Within DFT (r2SCAN), a neutral Bi-on-As antisite (5-fold site) in Ba2Ag4BiAs3 (P-4m2) (30-atom cell) is found to have a density of states within about 0.4 eV of the Fermi level of 0.276 states/eV per atom.

A neutral vacancy on the Ta sublattice (site 1 of 3) in Ta3W3C2N4 (P3m1, trigonal) (48 atoms per supercell) was studied in DFT (LDA), where its density of states within about 0.4 eV of the Fermi level equals 0.223 states/eV per atom.

Al substituting for Zn in MgRhZn (I4mm, tetragonal) (1 out of 9) was studied in HSEsol, where its density of states within about 0.4 eV of the Fermi level equals 0.215 states/eV per atom.

The (110) surface plane of ScW (P4/nmm, tetragonal) (9.1 Å thin film) was studied in hybrid DFT (HSE06), where its work function equals 3.91 eV.

Hg2ZnCd3S2Se4 (P1, triclinic) was studied in SG4 (remark: doubtful: the gap is so narrow that the bands may be inverted), where its hole mass (harmonic mean over directions) equals 0.083 m_e.

Within DFT (PBEsol), neutral interstitial N in ordered Ta0.5Nb0.5C (P-6m2, hexagonal) (32-atom supercell, elemental reference states) (remark: doubtful) is found to have a formation energy of 1.47 eV.

An ultrathin sheet of USb2O6 (C2/m, monoclinic) (N = 2 layers) was studied in TASK, where its ionization potential equals 6.16 eV.

Within HISS, La2Pt3HfGe4 (P-4m2, tetragonal) is found to have a density of states within about 0.4 eV of the Fermi level of 0.261 states/eV per atom.